Simulation summary

Within binary-encounter-Bethe (BEB) theory on Hartree-Fock orbitals with an ωB97M-V threshold, gaseous ZnCpCl (name: chloro(cyclopentadienyl)zinc) (remark: not checked against measurements) is found to have a total electron-impact ionization cross section at 10 eV of 0.275 Å², a total electron-impact ionization cross section at 12 eV of 0.985 Å², a total electron-impact ionization cross section at 15 eV of 2.65 Å², a total electron-impact ionization cross section at 20 eV of 5.88 Å², a total electron-impact ionization cross section at 30 eV of 10.7 Å² and a total electron-impact ionization cross section at 50 eV of 14.8 Å².
Within hybrid DFT (HSE06), an O vacancy in amorphous Ga-Zn oxide (Ga:Zn = 1:2) (mean over 9 sites with 1 Ga + 2 Zn around the O site, Fermi level at the conduction band minimum, against ½O2) (remark: a learned potential made the glass; not checked against measurements) is found to have a formation energy at charge +2 of 4.17 eV.
The reaction [C6H6N]* + Mo(NtBu)2(NMe2)2 → NMe2* + [C6H6N]Mo(NtBu)2(NMe2)* (Mo(NtBu)2(NMe2)2 = bis(tert-butylimido)bis(dimethylamido)molybdenum) at a full inhibitor layer of aniline (bound by aniline → C6H6N* + ½ H2; 2.6 per nm²), less one molecule per cell, on clean Mo(110) (slab cell with a surface area of 1.54 nm²) was studied in r2SCAN+rVV10 (remark: an unconfirmed saddle), where its reacting Mo-N distance at the transition state, shortest of 4 equals 2.15 Å and its longest reacting Mo–N distance at the TS (of 4) equals 3.07 Å.
H⁺ release from C5H8O2 forming C5H7O2⁻ in aqueous medium (ligand, in any protonation state: acetylacetonate) was studied in PBE0-D3(BJ)/SMD//B3LYP-D4 with no outer waters and a literature proton hydration energy (remark: the same calculation in ωB97M-V/SMD missed its lab check; the method's mean absolute error on like measurements is 3.8 log units), where its pK_a at 25 °C equals 13.2.
Within scalar-relativistic r2SCAN, the Ti + Cu system (two neutral atoms in free space) (stationary Cu atom bombarded by Ti at the stated lab energy, classical treatment, repulsive wall only, lowest state found) (remark: not checked against measurements) is found to have a nuclear stopping cross section per target atom at a projectile energy of 175 eV of 273 eV Å², a nuclear stopping cross section per target atom at a projectile energy of 526 eV of 497 eV Å², a nuclear stopping cross section per target atom at a projectile energy of 1753 eV of 883 eV Å² and a nuclear stopping cross section per target atom at a projectile energy of 5260 eV of 1370 eV Å².
cubic zinc-blende (F-43m) Ga0.75Sc0.25N with 12.5% O on the anion sublattice and compensating cation vacancies on 4.17% of cation sites (0 GPa, Ga34Sc12N42O6 quasirandom supercell, single configuration) was studied in r2SCAN+rVV10 (remark: not checked against measurements), where its a-axis lattice constant equals 4.579 Å.
Within B3LYP-D4/C-PCM, the first transition state in the aqueous cleavage of the Si-O bond of Si(CH3)(OH)2-OSiH3 (a cluster model of a low-k organosilicate) by HCl (3 further explicit waters, etchant at 1 mol/L, its parts already together, associative path; at this point: Si-Cl forms and 2 H transfers) is found to have a Si–O distance to the leaving group of 1.846 Å, a modulus of the imaginary frequency ω_i of 436 cm^-1, a r(Si–Cl, forming) of 2.434 Å and a ∠(incoming group···central atom–leaving group) of 174 degrees.
An O atom (bonded to 1 In, 1 Ga and 1 Zn; 2.99 Å from the defect) at interstitial H (charge -1; as a hydroxyl; nearest metals Zn at 2.6 Å, Ga at 2.6 Å, Ga at 2.7 Å, In at 3.3 Å and In at 3.3 Å) in amorphous oxide with a metal composition of In:Ga:Zn = 1:3:2 was studied in LAK on r2SCAN geometries (remark: such values missed their lab check; a learned potential made the glass; metals trap two of the electrons, and in HSE06 such forms are almost never as stable as charge +1), where its ¹⁷O C_Q equals 4.05 MHz.
Within scalar-relativistic Hartree-Fock, the Ag + Hg system (two neutral atoms in free space) (lowest state found, referenced to the free atoms) (remark: not checked against measurements) is found to have a potential energy of interaction with the atoms 1.5 Å apart of 40.81 eV, a potential energy of interaction with the atoms 1.6 Å apart of 26.89 eV, a potential energy of interaction with the atoms 1.8 Å apart of 11.63 eV, a potential energy of interaction with the atoms 2 Å apart of 4.981 eV, a potential energy of interaction with the atoms 2.2 Å apart of 2.103 eV and a potential energy of interaction with the atoms 2.4 Å apart of 0.876 eV.
Substitutional As on the O site in alpha-gallia was studied in DD-RSH-CAM (remark: the host's gap may be too wide; this method missed its lab check), where its transition level (-1/+1) above E_v equals 4.31 eV and its transition level (-1/+1) below E_c equals 1.59 eV.
Within transition-state theory on r2SCAN+rVV10, one CH4 molecule in carbon-bridged OSG (SiCOH) with bridging CH2:O = 1:3 (model Si32C16O48H32) (remark: not checked against measurements; the glass is a bond-switching model; uncertain by an order of magnitude or more; a real film may be far more permeable; in some cells one of the path's saddles is unconfirmed, so the barrier may be too low) is found to have a base-10 logarithm of the dilute-gas permeability P in mol/(m s Pa) at 25 °C, median across 5 cells of -30.1, a base-10 logarithm of the dilute-gas permeability P in mol/(m s Pa) at 200 °C, median across 5 cells of -24.4 and a base-10 logarithm of the dilute-gas permeability P in mol/(m s Pa) at 400 °C, median across 5 cells of -21.4.
Within ωB97M-V//ωB97X-D3(BJ), the gas-phase dissociation SiH2(SH)⁺ → SiH2⁺ + SH (remark: not checked against measurements) is found to have a D(0 K) of 4.60 eV.